{"formula": "Cr₆TiHfC₄N₄", "sg": "P1̄", "xc": "hybrid DFT (HSE06)", "density of states within about 0.4 eV of the Fermi level [states/eV per atom]": 0.216, "energy of mixing from HfCr3C2N2 and TiCr3C2N2 in the C2/m structure [meV/atom]": 9.450}
{"formula": "vanadium cobalt arsenide (VCoAs)", "sg": "Pnma", "xc": "PET-OMat-S (machine-learned potential)", "volume [Å³ per atom]": 13}
{"formula": "alpha-Gd₂S₃", "case": "(001) slab, t_film = 15.1 Å", "xc": "DFT (r2SCAN)", "net magnetic moment [μB per atom]": 2.8}
{"formula": "Hf-Co-Bi compound Hf₄CoBi₂", "sg": "I4/mcm", "case": "(100) slab, t_film = 10.9 Å", "xc": "hybrid DFT (HSE06)", "remark": "doubtful: it includes the strain energy of another functional's geometry", "surface energy [J/m²]": 1.3}